We ran rev-vdW-DF2 on Au4H4Se3S [Cm] and found that its calculated bandgap energy is 1.5 eV.

We ran BEEF-vdW on K2NiF4-type Ca2SiO4 (+2% biaxial strain in the (100) plane, other dimensions held) and found that its calculated bandgap energy is 4.5 eV.

We ran PBEsol+U on ordered Mg0.5Zn0.5S0.25Te0.75 [Pmm2] (+2% uniaxial strain along [100]) and found that its calculated bandgap energy is 1.2 eV.

When MgTl2SiTe4 [I-42m] (+1.5% uniaxial strain along [100]) is calculated with DFT-HSE06, the calculated bandgap energy is 1.2 eV.